First-principles data

Sn2P2S6 [Pc], at 300 K
functional: r2SCAN+rVV10
lattice thermal conductivity (a): 0.78 W/(m K)
lattice thermal conductivity (b): 0.63 W/(m K)
lattice thermal conductivity (c): 0.61 W/(m K)
experimental value: thermal conductivity = 0.5 W/(m K) (single crystal, 298 K, component along Cartesian axis 1)

scandium indium vanadium oxide (ScIn$_{2}$VO$_{6}$) [R3, #146], evaluated at temperature T = 600 K
functional: r2SCAN+U
lattice thermal conductivity: 3.3 W/(m K)
isotopically pure lattice thermal conductivity: 3.3 W/(m K)
lattice thermal conductivity in 100 nm grains: 2.7 W/(m K)
lattice thermal diffusivity: 1.0 mm²/s
isochoric heat capacity: 3.29 MJ/(m³ K)
heat capacity weighted anharmonic linewidth percent of frequency: 5.9

AgAu2O4 [I41/a], at 600 K
functional: r²SCAN
lattice thermal conductivity: 7.1 W/(m K)
isotopically pure lattice thermal conductivity: 7.1 W/(m K)
lattice thermal conductivity in 100 nm grains: 4.9 W/(m K)
lattice thermal diffusivity: 2.4 mm²/s
isochoric heat capacity: 2.99 MJ/(m³ K)
heat capacity weighted anharmonic linewidth percent of frequency: 1.9

ordered ZnSn$_{0.5}$Si$_{0.5}$P$_{2}$ [I$\bar{4}$, #82], evaluated at temperature T = 300 K
functional: r²SCAN
lattice thermal conductivity (a): 29 W/(m K)
lattice thermal conductivity (b): 29 W/(m K)
lattice thermal conductivity (c): 26 W/(m K)

Mg$_{2}$NF [I4$_{1}$/amd, #141], evaluated at temperature T = 300 K
functional: r²SCAN
lattice thermal conductivity (a): 16 W/(m K)
lattice thermal conductivity (b): 16 W/(m K)
lattice thermal conductivity (c): 11 W/(m K)

holmium iron oxide (HoFeO$_{3}$) [Pnma, #62], evaluated at temperature T = 300 K
functional: r2SCAN+U
lattice thermal conductivity: 5.4 W/(m K)
isotopically pure lattice thermal conductivity: 5.4 W/(m K)
lattice thermal conductivity in 100 nm grains: 3.5 W/(m K)
lattice thermal diffusivity: 1.8 mm²/s
isochoric heat capacity: 2.95 MJ/(m³ K)
heat capacity weighted anharmonic linewidth percent of frequency: 2.5

thulium niobium oxide (TmNbO$_{4}$) [C2/c, #15], evaluated at temperature T = 600 K
functional: r²SCAN
lattice thermal conductivity (a): 3.0 W/(m K)
lattice thermal conductivity (b): 2.4 W/(m K)
lattice thermal conductivity (c): 3.0 W/(m K)

cesium cadmium gold sulfide (CsCdAuS$_{2}$) [Cmme, #67], evaluated at temperature T = 300 K
functional: r2SCAN+rVV10
lattice thermal conductivity: 0.78 W/(m K)
isotopically pure lattice thermal conductivity: 0.78 W/(m K)
lattice thermal conductivity in 100 nm grains: 0.68 W/(m K)
lattice thermal diffusivity: 0.55 mm²/s
isochoric heat capacity: 1.42 MJ/(m³ K)
heat capacity weighted anharmonic linewidth percent of frequency: 4.2

barium yttrium sulfide (Ba$_{2}$YS$_{3}$) [C2/m, #12], evaluated at temperature T = 300 K
functional: r2SCAN+rVV10
remark: metallic, and in good metals electrons carry most of the heat; the lattice part leaves out scattering by electrons, so may be too high
lattice thermal conductivity: 6.1 W/(m K)
isotopically pure lattice thermal conductivity: 6.2 W/(m K)
lattice thermal conductivity in 100 nm grains: 3.4 W/(m K)
lattice thermal diffusivity: 4.3 mm²/s
isochoric heat capacity: 1.41 MJ/(m³ K)
heat capacity weighted anharmonic linewidth percent of frequency: 0.99

aluminum selenide (Al$_{2}$Se$_{3}$) [Imm2, #44], evaluated at temperature T = 600 K
functional: r2SCAN+rVV10
lattice thermal conductivity (a): 7.1 W/(m K)
lattice thermal conductivity (b): 3.5 W/(m K)
lattice thermal conductivity (c): 3.2 W/(m K)

bismuth copper platinum oxide (Bi$_{2}$CuPtO$_{6}$) [P2$_{1}$/c, #14], evaluated at temperature T = 600 K
functional: r²SCAN
lattice thermal conductivity (a): 3.7 W/(m K)
lattice thermal conductivity (b): 2.8 W/(m K)
lattice thermal conductivity (c): 2.5 W/(m K)

ordered LiTa$_{0.5}$Nb$_{0.5}$O$_{2}$ [P$\bar{6}$m2, #187], evaluated at temperature T = 300 K
functional: r²SCAN
lattice thermal conductivity: 20 W/(m K)
isotopically pure lattice thermal conductivity: 20 W/(m K)
lattice thermal conductivity in 100 nm grains: 15 W/(m K)
lattice thermal diffusivity: 6.2 mm²/s
isochoric heat capacity: 3.27 MJ/(m³ K)
heat capacity weighted anharmonic linewidth percent of frequency: 1.6